PET-OMat-S (machine-learned potential) gives Ge8S3SeTe4 (R-3m) a cell volume per atom of 24 Å³/atom.